With DD-PBE0, we obtain for an O vacancy in amorphous InGaZnO4 (168-atom sample no. 4) (remark: a learned potential made the glass; not checked against measurements) a percolation threshold energy for long-range hopping above the most stable site, charge state +2 of 1.53 eV.
With r2SCAN, we obtain for interstitial H in amorphous Ga-Zn oxide (Ga:Zn = 1:1) (162-atom sample no. 4) (remark: a learned potential made the glass; the activation energy is too high, to judge by measurements) a percolation threshold energy for long-range hopping above the most stable site, charge state +1 of 1.27 eV.
Calculations on V_O in amorphous In-Ga-Zn-O (In:Ga:Zn = 2:1:1 at. ratio) (171-atom sample no. 4) with r2SCAN (remark: a learned potential made the glass; not checked against measurements; corrected for the glass's own relaxation) yield a percolation threshold energy for long-range hopping above the most stable site, charge state +2 of 1.10 eV.
Calculations on an O vacancy in amorphous In-Ga-Zn oxide (In:Ga:Zn = 5:1:6) (162-atom sample no. 4) with DD-PBE0 (remark: a learned potential made the glass; not checked against measurements) yield a percolation threshold energy for long-range hopping above the most stable site, charge state +2 of 1.27 eV.
With HISS, we obtain for V_O in amorphous In-Ga-Zn-O (In:Ga:Zn = 1:1:2 at. ratio) (162-atom sample no. 8) (remark: a learned potential made the glass; not checked against measurements; corrected for the glass's own relaxation) a percolation threshold energy for long-range hopping above the most stable site, charge state +2 of 1.89 eV.
Calculations on an O vacancy in amorphous In-Zn oxide (In:Zn = 2:1) (mean over samples) with HSE06 (remark: a learned potential made the glass; not checked against measurements) yield a percolation threshold energy for long-range hopping above the most stable site, charge state +2 of 1.15 eV.
With HSE06, we obtain for H interstitial in 1:1:4 (In:Ga:Zn) amorphous In-Ga-Zn oxide (156-atom sample no. 2) (remark: a learned potential made the glass; the activation energy is too high, to judge by measurements) a percolation threshold energy for long-range hopping above the most stable site, charge state +1 of 1.39 eV.
Calculations on H interstitial in 1:2:1 (In:Ga:Zn) amorphous In-Ga-Zn oxide (171-atom sample no. 5) with DD-PBE0 (remark: a learned potential made the glass; the activation energy is too high, to judge by measurements; the highest saddle's energy is only estimated) yield a percolation threshold energy for long-range hopping above the most stable site, charge state +1 of 1.18 eV.
With HSE06, we obtain for V_O in amorphous In-Ga-Zn-O (In:Ga:Zn = 1:4:1 at. ratio) (174-atom sample no. 4) (remark: a learned potential made the glass; not checked against measurements) a percolation threshold energy for long-range hopping above the most stable site, charge state +2 of 1.12 eV.
With r2SCAN, we obtain for H interstitial in 3:2:1 (In:Ga:Zn) amorphous In-Ga-Zn oxide (mean over samples) (remark: a learned potential made the glass; the activation energy is too high, to judge by measurements) a percolation threshold energy for long-range hopping above the most stable site, charge state +1 of 1.21 eV.
With r2SCAN, we obtain for interstitial H in amorphous In-Ga-O with an In/Ga atomic ratio of 1/2 (180-atom sample no. 8) (remark: a learned potential made the glass; the activation energy is too high, to judge by measurements) a percolation threshold energy for long-range hopping above the most stable site, charge state +1 of 1.62 eV.
With DD-PBE0, we obtain for H interstitial in 2:2:1 (In:Ga:Zn) amorphous In-Ga-Zn oxide (168-atom sample no. 7) (remark: a learned potential made the glass; the activation energy is too high, to judge by measurements) a percolation threshold energy for long-range hopping above the most stable site, charge state +1 of 1.34 eV.
With r2SCAN, we obtain for oxygen vacancy in amorphous gallium–zinc oxide (Ga:Zn atomic ratio 5:1) (174-atom sample no. 4) (remark: a learned potential made the glass; not checked against measurements) a percolation threshold energy for long-range hopping above the most stable site, charge state +2 of 1.43 eV.
With HISS, we obtain for oxygen vacancy in amorphous indium–gallium oxide (In:Ga atomic ratio 1:5) (mean over samples) (remark: a learned potential made the glass; not checked against measurements) a percolation threshold energy for long-range hopping above the most stable site, charge state +2 of 1.67 eV.
Calculations on interstitial H in amorphous In-Ga-O with an In/Ga atomic ratio of 3/1 (180-atom sample no. 6) with HISS (remark: a learned potential made the glass; the activation energy is too high, to judge by measurements; the highest saddle's energy is only estimated) yield a percolation threshold energy for long-range hopping above the most stable site, charge state +1 of 1.11 eV.
Calculations on V_O in amorphous In-Ga-Zn-O (In:Ga:Zn = 2:1:2 at. ratio) (mean over samples) with HSE06 (remark: a learned potential made the glass; not checked against measurements) yield a percolation threshold energy for long-range hopping above the most stable site, charge state +2 of 1.42 eV.
Calculations on V_O in amorphous In-Ga-Zn-O (In:Ga:Zn = 1:3:6 at. ratio) (154-atom sample no. 8) with HSE06 (relaxed in HSE06) (remark: a learned potential made the glass; not checked against measurements) yield a percolation threshold energy for long-range hopping above the most stable site, charge state +2 of 1.08 eV.
Calculations on interstitial H in amorphous Ga-Zn-O with an Ga/Zn atomic ratio of 1/2 (156-atom sample no. 6) with r2SCAN (remark: a learned potential made the glass; the activation energy is too high, to judge by measurements; a lower path may be missing) yield a percolation threshold energy for long-range hopping above the most stable site, charge state +1 of 1.30 eV.
Calculations on H interstitial in 1:3:2 (In:Ga:Zn) amorphous In-Ga-Zn oxide (168-atom sample no. 4) with HSE06 (relaxed in HSE06) (remark: a learned potential made the glass; the activation energy is too high, to judge by measurements) yield a percolation threshold energy for long-range hopping above the most stable site, charge state +1 of 1.32 eV.
Calculations on an O vacancy in amorphous In-Ga oxide (In:Ga = 1:1) (180-atom sample no. 5) with HSE06 (remark: a learned potential made the glass; not checked against measurements) yield a percolation threshold energy for long-range hopping above the most stable site, charge state +2 of 0.91 eV.
With HSE06, we obtain for V_O in amorphous In-Ga-Zn-O (In:Ga:Zn = 4:1:1 at. ratio) (174-atom sample no. 5) (remark: a learned potential made the glass; not checked against measurements; the highest saddle's energy is only estimated; a lower path may be missing) a percolation threshold energy for long-range hopping above the most stable site, charge state +2 of 1.65 eV.
Calculations on H interstitial in 5:1:3 (In:Ga:Zn) amorphous In-Ga-Zn oxide (168-atom sample no. 5) with HSE06 (remark: a learned potential made the glass; the activation energy is too high, to judge by measurements) yield a percolation threshold energy for long-range hopping above the most stable site, charge state +1 of 1.67 eV.
Calculations on an O vacancy in amorphous In2O3 (180-atom sample no. 4) with HISS (remark: a learned potential made the glass; not checked against measurements; the highest saddle's energy is only estimated) yield a percolation threshold energy for long-range hopping above the most stable site, charge state +2 of 1.48 eV.
Calculations on oxygen vacancy point defect in non-crystalline Ga2O3 (180-atom sample no. 7) with HSE06 (remark: a learned potential made the glass; not checked against measurements; corrected for the glass's own relaxation) yield a percolation threshold energy for long-range hopping above the most stable site, charge state +2 of 1.64 eV.
With HSE06 (relaxed in HSE06), we obtain for interstitial H in amorphous In-Zn-O with an In/Zn atomic ratio of 1/3 (153-atom sample no. 6) (remark: a learned potential made the glass; the activation energy is too high, to judge by measurements) a percolation threshold energy for long-range hopping above the most stable site, charge state +1 of 1.56 eV.
With HISS, we obtain for V_O in amorphous In-Ga-Zn-O (In:Ga:Zn = 2:3:1 at. ratio) (174-atom sample no. 4) (remark: a learned potential made the glass; not checked against measurements; the highest saddle's energy is only estimated; corrected for the glass's own relaxation) a percolation threshold energy for long-range hopping above the most stable site, charge state +2 of 1.16 eV.
With DD-PBE0, we obtain for oxygen vacancy in amorphous indium–zinc oxide (In:Zn atomic ratio 1:2) (mean over samples) (remark: a learned potential made the glass; not checked against measurements) a percolation threshold energy for long-range hopping above the most stable site, charge state +2 of 1.24 eV.
With HISS, we obtain for oxygen vacancy in amorphous gallium–zinc oxide (Ga:Zn atomic ratio 2:1) (168-atom sample no. 6) (remark: a learned potential made the glass; not checked against measurements; the highest saddle's energy is only estimated) a percolation threshold energy for long-range hopping above the most stable site, charge state +2 of 1.53 eV.
With HISS, we obtain for H interstitial in 10:1:1 (In:Ga:Zn) amorphous In-Ga-Zn oxide (177-atom sample no. 3) (remark: a learned potential made the glass; the activation energy is too high, to judge by measurements) a percolation threshold energy for long-range hopping above the most stable site, charge state +1 of 1.40 eV.
Calculations on interstitial H in amorphous In-Ga-O with an In/Ga atomic ratio of 2/1 (180-atom sample no. 7) with HISS (remark: a learned potential made the glass; the activation energy is too high, to judge by measurements) yield a percolation threshold energy for long-range hopping above the most stable site, charge state +1 of 1.71 eV.
With HSE06, we obtain for V_O in amorphous In-Ga-Zn-O (In:Ga:Zn = 3:1:2 at. ratio) (168-atom sample no. 4) (remark: a learned potential made the glass; not checked against measurements; corrected for the glass's own relaxation) a percolation threshold energy for long-range hopping above the most stable site, charge state +2 of 1.76 eV.